We ran DFT (PBE) on the ordered ZnS0.5Se0.5(11-20) surface (R3m) (t_film = 5.9 Å) and found that its VBM depth below vacuum is 5.86 eV.